Computed values

PBEsol + SOC run on fluorite protactinium dioxide finished: root mean square Fermi speed = 0.19 ×10⁶ m/s, coupling weighted logarithmic mean phonon energy = 34 meV, coupling weighted root mean square phonon energy = 40 meV, lambda times mean square phonon energy = 560 meV², phonon energy below which half of lambda lies = 42 meV, highest phonon energy = 64 meV